Formula  Symmetry  Case  Functional  Remark  Result
monoclinic zirconia  -  Mg–Cl complex (MgZr–ClO), charge -2, spin 1/2, on the O site with 3 Zr at a mean 2.09 Å, about C1 symmetry, nucleus: Zr with 7 O at 2.03 to 2.28 Å, 3.98 Å from the atom with the most spin  PBEsol on HSE06 geometries  hardly checked against measurements for such a metal; much of the isotropic part may be the PAW potential's error; the isotropic part is numerically unsure by about 3 MHz; the orbital term is left out, and may be large; the isotropic part lacks core polarization  a_iso(⁹¹Zr) 5.69 MHz
decomposition of CH₃C(C)NCCHN* to CH₃C(C)NC* + HCN* on the (110) face of CoAl terminated by both aluminum and cobalt and carrying 14.3 Al adatoms per square nanometer  -  slab area 0.91 × 10⁻¹⁴ cm² per cell  RPBE//rev-vdW-DF2  the barrier may be too high, as the path starts above the reactants' lowest state; the surface itself rearranges; the barrier may be too low, as DFT didn't follow the whole path  activation barrier for the back reaction starting from separately adsorbed products 1.06 eV; coverage-induced shift of the transition-state energy from its clean-surface value, both relative to the gas phase 0.67 eV
monoclinic HfO2  P21/c  Ba on Hf's site next to S on O's site, charge +1, spin 1/2, on the O site with 3 Hf at a mean 2.08 Å, about C1 symmetry, nucleus: Hf with 7 O at 2.09 to 2.27 Å and 1 S at 2.54 Å, 2.54 Å from the atom with the most spin  r2SCAN on HSE06 geometries  this charge is never the stable one; the isotropic part lacks core polarization  ¹⁷⁷Hf isotropic hyperfine parameter a_iso -7.11 MHz; dipolar ¹⁷⁷Hf hyperfine coupling constant T (A∥ = a_iso + 2T) 0.30 MHz
reaction Rh(acac)(cod)* → Rh(CH3C(O)CHC(CH2)O)(cod)* + H* on Rh(211)  -  acac: acetylacetonate, cod: 1,5-cyclooctadiene  RPBE//rev-vdW-DF2  -  transition-state energy relative to the adsorbed reactant 0.58 eV; apparent activation energy relative to the gas-phase reactant 0.42 eV
amorphous multicomponent oxide with In, Ga and Zn cations in a mole ratio of 2:3:1  -  Ga atom (bonded to 4 O; 3.39 Å from the defect) at an O vacancy (charge 0; the missing O was bonded to 2 Ga and 1 Zn; nearest metals Ga at 0.9 Å, Ga at 2.0 Å, Zn at 2.2 Å, Zn at 2.9 Å and Ga at 3.2 Å)  DFT-r2SCAN  such values missed their lab check; a learned potential made the glass; includes a lasting rearrangement of the glass  nuclear quadrupole coupling constant C_Q of ⁷¹Ga 10.2 MHz; asymmetry parameter η of the electric field gradient tensor 0.21
elementary step SiH₂I₂* → SiH₂I* + I* on Mo₃Si(110) (Si termination) with N(CH₃)₂ pre-adsorbed at 3.7 per nm²  -  slab area 1.35 × 10⁻¹⁴ cm² per cell  harmonic transition-state theory on rev-vdW-DF2  this method missed its lab check on clean surfaces' barriers; the layer rearranges into a higher form than its reference, and a lower one may exist; the search may have missed a lower arrangement of the layer; any barrier to entering the layer is left out  log10 of the reactive sticking coefficient at 300 °C, neglecting site blocking by the layer 0.0
silicon-doped AlP (F-43m) with a dopant concentration of 3.8×10²⁰ atoms/cm³ (1.56% of the aluminum replaced)  -  periodically doped with neutral impurities, r2SCAN cell parameters from before doping, excluding SOC  LAK on r2SCAN geometries  the same calculation in HSE06 missed its lab check  theoretical bandgap shift upon doping, measured between the host-like band edges -0.029 eV
amorphous InGaO_x (In/Ga = 1/5)  -  O atom (bonded to 1 In and 2 Ga; 3.69 Å from the defect) at interstitial H (charge -1; as a hydroxyl; nearest metals Ga at 2.5 Å, Ga at 2.5 Å, Ga at 2.6 Å, Ga at 2.6 Å and Ga at 2.9 Å)  DFT-r2SCAN  such values missed their lab check; a learned potential made the glass; metals trap two of the electrons, and in HSE06 such forms are almost never as stable as charge +1; includes a lasting rearrangement of the glass  electric quadrupole coupling constant C_Q of the O-17 nucleus 5.43 MHz; asymmetry parameter η of the electric field gradient tensor 0.70